Calculated properties

Crystal & Symmetry & Case & Method & Remark & Segregation energy to the dislocation with EF at VBM + 0.49 eV, sign chosen so that positive means attraction [eV] & Segregation energy to the dislocation with EF at VBM + 1.72 eV, sign chosen so that positive means attraction [eV] \\
\hline
SiC & F-43m & N on Si's site at the Si core of the 30° Shockley partial, Burgers vector 1/6⟨112⟩, line along ⟨110⟩, glide plane (111), core structure: glide set, with its core atoms paired along the line, one defect per 12.3 Å of line & r2SCAN & this method missed its lab check in Si & 2.92 & 3.41 \\